Compound	Space group	Method	Remark	Result	observed
Cd2ZnTe3	Immm	r2SCAN+rVV10	-	theoretical band gap E_g 0.0 eV	-
TaNi4Al5	P4/mmm	GGA-PBEsol	-	minimum optical phonon frequency ω_min at the Γ point (imaginary modes negative) 79.02 cm^-1	-
Ru9Co	P-6m2	SevenNet-0 (machine-learned potential)	-	ΔE_f 0.1 eV per atom	-
L10 PtMn	-	GGA-PBEsol	doubtful: the run may have ended in a false, metastable or unconverged electronic or spin state	lattice parameter a 2.742 Å; lattice parameter c 3.697 Å	a = 2.83 Å (β', CuAu I type (L1_0), primitive tetragonal cell)